Computed values

formula; space group; functional; remark; result
CdSn4Te5; I4/mmm; r²SCAN; -; V/N 31.4 Å^3/atom
TlCl2Br; Cm; HSE06+D3; without LO-TO splitting; highest phonon wavenumber at q = 0 (without LO–TO splitting) 246 cm-1
InAuNi; F-43m; HSE06; without LO-TO splitting; highest phonon wavenumber at q = 0 (without LO–TO splitting) 199 cm-1
Cu4PbSrO4; I-4m2; r²SCAN; doubtful: the cell and its end members may not have kept one structure; E_mix (ref. SrCu2O2 and PbCu2O2, both I41/amd) -9.830 meV per atom